Simulation summary

1. AlN, Ir on the Al site, charge -2, spin 1, about C3v symmetry, nucleus: Al with 4 N at 1.83 to 1.93 Å, 3.09 Å from the atom with the most spin, mean of 6 alike: HSE06 e²qQ/h of ²⁷Al -7.05 MHz, η 0.40, ∫(ρ↑ − ρ↓) dV over the atom's Voronoi cell 0.014 electrons, d-orbital spin population in the atom's PAW sphere 0.003 electrons
2. α-Al<sub>2</sub>O<sub>3</sub>, C on the O site paired with a Cu interstitial defect, charge +1, spin 1, about C1 symmetry, nucleus: Al with 5 O at 1.84 to 2.10 Å and 1 C at 1.97 Å, 1.97 Å from the atom with the most spin: PBEsol on HSE06 geometries e²qQ/h of ²⁷Al -9.66 MHz, ∫(ρ↑ − ρ↓) dV over the atom's Voronoi cell 0.032 electrons